First-principles data

Q: What does BEEF-vdW on rev-vdW-DF2 geometries give for an ordered monolayer of the thiol C11H24OS (R-SH → RS* + ½ H2, R = 11-hydroxyundecyl) on pristine (111) facet of Ag (molecular coverage 3.97 nm⁻², 2 per periodic cell) (remark: not checked against measurements; without the metal adatoms that real thiolates bind)?
A: The reaction energy per molecule (from the uncoated surface and the gas, negative if favourable) is -0.99 eV.

Task: estimate the r2SCAN result for an O atom (bonded to 2 In and 1 Ga at 1.93 to 2.12 Å) in amorphous multicomponent oxide with In, Ga and Zn cations in a mole ratio of 2:3:1 (melt-quench model no. 6, without defects) (remark: such values missed their lab check; a learned potential made the glass).
Answer: quadrupole coupling C_Q of ¹⁷O 3.24 MHz and field-gradient asymmetry η 0.67